Simulation summary

Calculations on beta-CsBiS2(001) (#14) (10.8 Å thin film) with HSE06 yield a γ_surf of 0.18 J/m².
Calculations on Hf5Ta2C7 (C2/m) with HSE06 yield a near-Fermi-level density of states (DOS, window half-width ≈ 0.4 eV) of 0.174 states/eV per atom.
With r2SCAN+D3(BJ), we obtain for a Be(Zn) center in chalcopyrite zinc tin arsenide (substitution level 1/8) an energy of substitution of 0.13 eV.
With PBEsol, we obtain for the (0001) surface of Pu2O3 (P-3m1) (11.7 Å film) a highest spin moment of any atom of 4.223 μ_B.
With r2SCAN+SOC, we obtain for Cs4CaF5 (I4/m) a near-Fermi-level density of states (DOS, window half-width ≈ 0.2 eV) of 0.150 states/eV per atom.
Calculations on cubic dimagnesium carbide(110) (#225) (15.3 Å thin film) with PBEsol yield an ionization potential of 4.03 eV.
Calculations on the (110) surface of VRu2Zn (Fm-3m) (4.2 Å film) with SOGGA yield a work function of 4.78 eV.
Calculations on tetragonal ZrZn2Sb(100) (#119) (7.9 Å thin film) with PBEsol yield a calculated band-gap energy of 0.00 eV.
Calculations on a Se(Zn)^{0} center (site 2 of 3) in rhombohedral CdZn5S5Se (#146) (24-atom supercell, elemental reference states) with PBEsol yield a formation enthalpy of 3.31 eV.
With DD-r2SCANH, we obtain for a P(N) center in triclinic HgCoC4N4Se4 (#1) (substitution level 1/8) a calculated maximum bandgap in the neighbourhood of the Fermi energy of 2.806 eV, a calculated energy of the lowest unoccupied state relative to the highest occupied state of 2.806 eV, a total magnetic moment per cell of 6 μ_B and a highest spin moment of any atom of 2.584 μ_B.
Calculations on a C(N) center (site 2 of 3) in hexagonal Nb2MoN3 (#187) (substitution level 1/24) with r2SCAN yield a near-Fermi-level density of states (DOS, window half-width ≈ 0.4 eV) of 0.389 states/eV per atom.
Calculations on a Lu(Mn) center in L21 MnFe2Si (substitution level 1/8) with SevenNet-l3i5 (machine-learned potential) yield an energy of substitution of 1.00 eV.
Calculations on monoclinic RbKSe5(010) (#8) (16.8 Å thin film) with HSE06 (remark: doubtful: the cells may differ in a second way, such as a distortion that only some of them made, so their differences needn't come from the stated change) yield an ionization potential of 4.73 eV.
With HSE12, we obtain for cubic Be6NiO8 (#225) an atomic volume of 6.5 Å³ per atom.
Calculations on vanadium replacing Nb (site 1 of 2) in monoclinic NbWS4 (#8) (substitution level 1/6) with rVV10 yield a near-Fermi-level density of states (DOS, window half-width ≈ 0.4 eV) of 0.323 states/eV per atom, a spin polarization around the Fermi energy of -9.11 %, a total magnetic moment per cell of 2.454 μ_B and a highest spin moment of any atom of 1.021 μ_B.
Calculations on monoclinic Ta4V4GaGe3 (#10) with r2SCAN yield a mean Ga–neighbor distance (6 nearest neighbors) of 2.540 Å and a mean Ge–neighbor distance (6 nearest neighbors) of 2.525 Å.
Calculations on orthorhombic CaLa3Pt2(110) (#26) (4.3 Å thin film) with HSE06 yield a work function of 2.75 eV.
With PBEsol, we obtain for a Sn(Ga) center in rhombohedral Al3GaSb3As (#160) (substitution level 1/4) an energy of substitution of 0.86 eV.
With r2SCAN, we obtain for a Vac(Rh)^{0} center (next to 4 Hf, 1 Mg and 3 Zn) in rhombohedral MgHf2Rh4Zn (#166) (32-atom supercell) an average outward relaxation of the first-neighbor shell around the defect of -0.052 Å and a maximum atomic displacement in the host lattice of 0.112 Å.
Calculations on hexagonal Ta6GeSe11 (#189) (closely spaced impurity pair) with HSE06+D3(BJ) (remark: doubtful: it includes the strain energy of another functional's geometry) yield an energy change ΔE on forming the pair from isolated defects of -0.683 eV.
Calculations on a P(N) center (site 1 of 3) in a sheet of copper(II) tetracyanoborate (substitution level 1/8) with PBEsol yield an energy of substitution of 1.34 eV.
Calculations on tetragonal ZIS (#111) with HSE06 yield a hole effective mass (harmonic mean over directions) of 0.524 m_e.
Calculations on orthorhombic Ti5WRu6(001) (#71) (19.4 Å thin film) with r2SCAN+SOC (remark: doubtful: it includes the strain energy of another functional's geometry) yield a γ_surf of 2.51 J/m².
Calculations on a B(i)^{0} center in tetragonal BaRu2BP (#107) (25-atom supercell) with r2SCAN yield a maximum atomic displacement in the host lattice of 0.444 Å.